Simulation summary

[optB88-vdW//rev-vdW-DF2] the reaction MoF6* → MoF5* + F* on Mo(110) precovered with 10.7 NH per nm², 1.12 nm² cell (remark: the same calculation in rev-vdW-DF2 missed its lab check on clean surfaces' barriers; DFT didn't follow the whole path; the clean surface's value is doubtful; it binds differently on the clean surface): change in apparent activation energy relative to the clean surface, both measured from the gas phase = 0.29 eV
[rev-vdW-DF2] dissociation of adsorbed RuO4 into adsorbed RuO3 and O on CO-precovered Ru(0001) (7.9 CO per nm²), in-plane cell area 1.02 nm² (remark: this method missed its lab check on clean surfaces' barriers; the clean surface's value is doubtful; the top lies below the separated reactants or products): change in apparent activation energy relative to the clean surface, both measured from the gas phase = 0.94 eV
[optB88-vdW//rev-vdW-DF2] O2 dissociation (O2* → 2 O*) on Rh(111) with 1.3 preadsorbed acac ligands per nm², 1.57 nm² cell, acac: acetylacetonate (remark: the same calculation in rev-vdW-DF2 missed its lab check on clean surfaces' barriers; the clean surface's value is doubtful; the clean surface's cell may differ in width): change in apparent activation energy relative to the clean surface, both measured from the gas phase = -0.13 eV
[optB88-vdW//rev-vdW-DF2] MoOBr* → MoBr* + O* on Si-terminated tetragonal MoSi2(112) with 12.1 O/nm² preadsorbed, in-plane cell area 1.24 nm² (remark: the same calculation in rev-vdW-DF2 missed its lab check on clean surfaces' barriers; the layer has a lower arrangement that the search missed; the barrier may be too high, as the path starts above the reactants' lowest state; the surface itself rearranges; the layer rearranges into a higher form than its reference, and a lower one may exist; may include a further rebuilding of the surface): change in apparent activation energy relative to the clean surface, both measured from the gas phase = 3.43 eV
[RPBE//rev-vdW-DF2] reaction Ir(acac)(CO)2* → Ir(CH3C(O)CC(CH3)O)(CO)2* + H* on Ir(111) precovered with 5.0 O per nm², 1.61 nm² cell, acac: acetylacetonate (remark: the clean surface's cell may differ in width): change in apparent activation energy relative to the clean surface, both measured from the gas phase = 1.01 eV
[optB88-vdW//rev-vdW-DF2] the reaction Cu(dmap)2* → Cu(CH3N(CH3)CH2C(CH3)O)(dmap)* + H* on Al-terminated θ-CuAl2(001) precovered with 5.5 CH3 per nm², 1.83 nm² cell, dmap: 1-dimethylamino-2-propoxide (remark: the same calculation in rev-vdW-DF2 missed its lab check on clean surfaces' barriers; the surface itself rearranges; the layer rearranges into a higher form than its reference, and a lower one may exist; it binds differently on the clean surface): change in apparent activation energy relative to the clean surface, both measured from the gas phase = 1.54 eV